DFT results

| crystal | space group | functional | ΔH_f [eV atom⁻¹] |
|---|---|---|---|
| Y₆Co₂Au | Immm | r²SCAN | -0.25 |
| AgB₂AsO₆ | C2/c | r²SCAN+rVV10 | -1.71 |
| Ru₂NiSi | P4/mmm | r²SCAN | -0.33 |
| La₄YPd₁₅ | P4/mmm | r²SCAN | -0.83 |
| SrMn₂Cl₆ | P3̄1m | r²SCAN+U+rVV10 | -2.02 |
| Ba2SrMgIn2 | Pmc21 | r²SCAN | -0.37 |
| Cs2CuNi3F12 | R-3m | r²SCAN+U | -2.34 |
| RhPt | Pmmn | r²SCAN | -0.02 |
| CaRh₄Si₂ | P4₂/mnm | r²SCAN | -0.78 |
| Ti₂Co₂RhIrSi₂ | P4̄m2 | r²SCAN | -0.79 |
| Ti₃V₃Ge₅ | C2/m | r²SCAN | -0.59 |
| Na5TiCl8 | Cmmm | r²SCAN+U+rVV10 | -2.03 |
| CsY(BH₄)₄ | I4₁/a | r²SCAN | -0.37 |
| FrPd₂S₃ | R3̄m | r²SCAN+rVV10 | -0.73 |
| Mg₆In₅Al | Immm | r²SCAN | -0.11 |
| C₇H₄O₂ClF | P1̄ | r²SCAN+rVV10 | -0.45 |